acac loss from adsorbed Ru(acac)2(CO)2, giving Ru(acac)(CO)2* and acac*, over Ru(10-15) at a precoverage of 10.6 B atoms per nm² (1.69 nm² cell, acac: acetylacetonate) was studied in optB88-vdW//rev-vdW-DF2 (remark: the same calculation in rev-vdW-DF2 missed its lab check on clean surfaces' barriers; the surface itself rearranges; the barrier may be too high, as the path starts above the reactants' lowest state; the search may have missed a lower arrangement of the layer; DFT didn't follow the whole path), where its activation energy (Ea) relative to the adsorbed reactant state equals 0.71 eV.
Within optB88-vdW//rev-vdW-DF2, the reaction SiF3CH3* → CH3* + SiF3* on Si/Ti-terminated C54-TiSi2(131) (axes a < b < c) (remark: the same calculation in rev-vdW-DF2 missed its lab check; DFT didn't follow the whole path) is found to have an activation energy (Ea) relative to the adsorbed reactant state of 1.08 eV and an apparent activation energy relative to the gas-phase reactant of 0.21 eV.
the splitting of surface-bound SiHI2 into adsorbed SiI2 and one hydrogen adatom on the silicon-terminated (110) face of Mo3Si precovered with 14.8 nitrogen atoms per square nanometer (1.35 nm² cell) was studied in r²SCAN+rVV10//rev-vdW-DF2 (remark: the same calculation in rev-vdW-DF2 missed its lab check on clean surfaces' barriers; the surface itself rearranges; the layer rearranges into a lower form than its reference; the layer has a lower arrangement that the search missed; counts from the reactant's rearranged layer; the top may be too high, as its layer is in a higher form than the reactant's; may include a further rebuilding of the surface; the top lies below the separated reactants or products), where its activation energy (Ea) relative to the adsorbed reactant state equals 0.52 eV.
Al(CH3)3F* → Al(CH3)2F* + CH3* on Al/Ru-terminated RuAl(110) was studied in optB88-vdW//rev-vdW-DF2 (remark: the same calculation in rev-vdW-DF2 missed its lab check; a bond is so stretched that an adsorbate may be little more than its pieces), where its activation energy (Ea) relative to the adsorbed reactant state equals 0.08 eV.
the surface reaction SiCl2CH2CHCH2(a) → CH2CHCH2(a) + SiCl2(a) on NiSi(010) terminated by both Ni and Si atoms (cell with b < a < c) was studied in optB88-vdW//rev-vdW-DF2 (remark: the same calculation in rev-vdW-DF2 missed its lab check; the saddle has no imaginary mode on a rigid slab), where its activation energy (Ea) relative to the adsorbed reactant state equals 1.19 eV.
Within rev-vdW-DF2, the surface dissociation step CH3CNHCH3* + * → CH3CNHCH2* + H* on Co/Si-terminated CoSi2(110) (remark: this method missed its lab check) is found to have an activation energy (Ea) relative to the adsorbed reactant state of 0.92 eV.
the reaction AlH2(iPr-amd)* → AlH2* + iPr-amd* on Al/Cu-terminated η2-CuAl(001) (axes b < c < a) (iPr-amd: N,N'-diisopropylacetamidinate) was studied in optB88-vdW//rev-vdW-DF2 (remark: the same calculation in rev-vdW-DF2 missed its lab check; the barrier may be too low, as DFT didn't follow the whole path), where its activation energy (Ea) relative to the adsorbed reactant state equals 0.75 eV and its apparent activation energy relative to the gas-phase reactant equals -1.47 eV.
the reaction Rh(C2H4)2(acac)* → Rh(CH3C(O)CHC(CH2)O)(C2H4)2* + H* on Rh(111) precovered with 10.2 O per nm² (1.57 nm² cell, acac: acetylacetonate) was studied in rev-vdW-DF2 (remark: this method missed its lab check on clean surfaces' barriers; includes a transfer of charge that depends on the cell, and is probably overstated), where its activation energy (Ea) relative to the adsorbed reactant state equals 1.21 eV.